DFT results

Crystal	Symmetry	Functional	Mixing enthalpy with respect to Fm-3m Rb2NaScF6 and Fm-3m Cs2NaScF6 [meV/atom]
CsRbNaScF6	F-43m	revPBE	2.611